With PBEsol, we obtain for the Hf-Ag compound Hf2Ag (Cmmm, #65) a calculated density of 13.20 g/cm³, an average nearest-neighbor distance ⟨dNN⟩ of 2.963 Å, an a of 4.236 Å, a cell parameter along the b axis of 12.87 Å and a c-axis lattice parameter of 4.290 Å.
Calculations on zinc-blende GaSb (F-43m) (-0.8% uniaxial strain along [001]) with PBE yield a strain energy Es of 0.295 meV per atom and a σ (uniaxial, tension positive) of -0.406 GPa.
Calculations on the Sm-Fe-Al compound SmFe4Al8 (I4/mmm, #139) with PBE yield an atomic volume of 14.8 Å^3/atom.
With r2SCAN, we obtain for Hf2SnSiO8 (I-4m2, #119) (-4.5% biaxial strain in the (110) plane, other dimensions held) an average nearest-neighbor distance ⟨dNN⟩ of 1.784 Å, a smallest first-neighbour distance of tin of 1.858 Å and a first-shell Sn bond distance (max.) of 1.858 Å.
Calculations on the tungsten tantalum carbide WTaC2 (P4/mmm, #123) with MACE-MPA-0 (machine-learned potential) yield a bulk modulus of 396 GPa.
With PBEsol, we obtain for the barium lanthanum manganese oxide Ba2La2MnO6 (I4/mmm, #139) (-1% uniaxial strain along [110]) an a of 3.764 Å, a c-axis lattice parameter of 25.44 Å, a calculated density of 6.481 g/cm³, an average nearest-neighbor distance ⟨dNN⟩ of 2.262 Å, a smallest first-neighbour distance of manganese of 1.882 Å and a first-shell Mn bond distance (max.) of 1.882 Å.
With r2SCAN+rVV10, we obtain for Ca2SnGeF8 (P4mm, #99) (at 3 GPa) a volume change of -6.016 %.
Calculations on zinc telluride (ZnTe) (P6422, #181) with PBEsol yield a polycrystalline transverse sound velocity of 2.134 km/s and an elastic Debye temperature θD of 242.2 K. Measurements on ZnTe (zinc blende, F-43m) find a Debye temperature of 215 K (effective value from Lamb-Mössbauer factor, 67Zn Mössbauer recoil-free fraction).
Calculations on CsCl-type RuSi (Pm-3m) (+1% biaxial strain in the (001) plane) with optB88-vdW yield a lowest optical phonon frequency at Γ (imaginary shown as negative) of 179.8 1/cm.
Calculations on Ti3CoSi8 (Pm-3m) with PET-OMat-S (machine-learned potential) yield a shear modulus (VRH average) of 36.15 GPa, a VRH-averaged elastic modulus E of 97.26 GPa, an elastic stiffness coefficient c11 of 140.2 GPa, an elastic stiffness coefficient c12 of 86.78 GPa and an elastic stiffness coefficient c44 of 44.26 GPa.
With PBEsol, we obtain for CaBPF10 (P-62m, #189) (remark: doubtful) a directional harmonic mean hole mass ⟨1/mh*⟩⁻¹ of 3.728 m0.
Calculations on the lead titanium hafnium oxide Pb2TiHfO6 (P4/mmm, #123) (at 8 GPa) with HSEsol yield a theoretical minimum direct band gap of 2.773 eV.
Calculations on Li2Co3NbO8 (P63mc) (+2.4% uniaxial strain along [11-20], other dimensions held) with PBE (remark: doubtful) yield a CBM effective mass of 4.48 m0.
Calculations on the Mg-Ti-Ag-Tl compound MgTiAgTl (F-43m, #216) with PBE yield an atomic volume of 19.7 Å^3/atom.
Calculations on the tantalum vanadium nitride Ta2VN3 (P-6, #174) with r2SCAN+rVV10 yield an atomic volume of 10.7 Å^3/atom.
With PBEsol, we obtain for the yttrium indium nitride Y2InN3 (I4/mmm, #139) an a of 3.404 Å, a c-axis lattice parameter of 14.29 Å, a calculated density of 6.712 g/cm³ and an average nearest-neighbor distance ⟨dNN⟩ of 2.359 Å.